SnTlKF₆ [P3m1] by AM05 => average volume per atom 17.0 Å³/atom
Ni₂MnCo₂Fe₅ [P4/mmm] by DFT (PBEsol) => a-axis lattice constant 2.850 Å, cell length c 13.48 Å, ρ_calc 8.639 g/cm3, mean NN distance 2.416 Å
gamma-trigermanium tetranitride [Fd3̄m] by DFT (PBEsol) (remark: doubtful) => hole eff. mass (directional harmonic avg.) 0.755 m_0
ordered Sn₀.₃Si₀.₂Ge₀.₅ [R3m] by revPBE+D3(BJ) (remark: doubtful: it includes the strain energy of another functional's geometry) => ΔEf 0.11 eV per atom
TaNbN2 [P-6] by SevenNet-0 (machine-learned potential) => Voigt–Reuss–Hill shear modulus 76.54 GPa, polycrystalline Young's modulus (Hill) 210.8 GPa, c11 335.7 GPa, c12 246.3 GPa, c13 231.1 GPa, c33 518.3 GPa
Pt₃Pd₂RuSi₃ [Amm2] by revTPSS => calculated energy band gap 0.00 eV
ZnAuLa₂ [P4/mmm] by PET-OMat-S (machine-learned potential) => average volume per atom 26.8 Å³/atom
TaMn4Al8 [I4/mmm] by DFT-LDA (remark: doubtful: it includes the strain energy of another functional's geometry) => ΔEf -0.24 eV per atom